Simulation summary

r²SCAN with HSE06 band edges gives the point defect Zr(Sm) in O2RbSm (space group R-3m, #166) (in the growth limit that most favours this defect) (remark: further charges may be stable) a formation energy with Fermi level at valence band top (charge +1) of -3.25 eV and a formation energy with Fermi level at valence band top (charge 0) of 1.40 eV.
r²SCAN+rVV10 with HSE06 band edges gives the point defect V(Hg) in Cd2HgS2Se (space group Cmc21, #36) (in the growth limit that most favours this defect) (remark: further charges may be stable) a formation energy with Fermi level at valence band top (charge -2) of 3.29 eV.